Compound  Symmetry  Case  Functional  Remark  ⁶⁷Zn HFC tensor eigenvalue of least magnitude [MHz]  ⁶⁷Zn principal hyperfine coupling constant (intermediate in magnitude) [MHz]  ⁶⁷Zn HFC tensor eigenvalue of greatest magnitude [MHz]
InGaZnO4  P2/m  Rh on Ga's site, Ga and Zn ordered in rows, charge 0, spin 1, about Cs symmetry, nucleus: Zn with 4 O at 1.97 to 1.99 Å, 3.36 Å from the atom with the most spin, mean of 2 alike  HSE06  the isotropic part lacks core polarization  1.05  1.78  2.92
β-Ga$_{2}$O$_{3}$  -  Si$_{\mathrm{Ga}}$–Zn$_{\mathrm{Ga}}$ pair, charge +1, spin 1/2, on the Ga site with 4 O at a mean 1.84 Å and the Ga site with 4 O at a mean 1.84 Å, about C1 symmetry, nucleus: Zn with 4 O at 1.88 to 2.02 Å, part of the defect, 2.02 Å from the atom with the most spin  HSE06  the isotropic part lacks core polarization  -10.6  -11.2  -14.3
ZnO  -  Li$_{\mathrm{Zn}}$–Li$_{\mathrm{Zn}}$ pair, charge -1, spin 1/2, about C1 symmetry, nucleus: Zn with 4 O at 1.94 to 1.99 Å, 1.99 Å from the atom with the most spin  HSE06  the isotropic part lacks core polarization  -14.9  -20.1  -22.7